First-principles data

Within r2SCAN+rVV10 shifted to the HSE06 gap, CaPu2Cl8 (C2/m, monoclinic) is found to have an optical absorption edge at 1 μm⁻¹ (direct transitions only) of 3.81 eV, a calculated absorption onset energy minus bandgap of 0.35 eV, an optical absorption edge at 10 μm⁻¹ (direct transitions only) of 5.49 eV, an absorption coefficient at 589 nm from direct transitions of 0.00 per μm and a η_max of an ideal 0.5 μm thick solar cell (direct transitions only) of 0.3 %.